Calculated properties

Formula; Space group; Method; Result
La2AsTe; P4/mmm, no. 123; sX-LDA; calculated E_gap 0.00 eV
Ag3AuSn2; P-3m1, no. 164; r2SCAN; ΔHf 0.12 eV per atom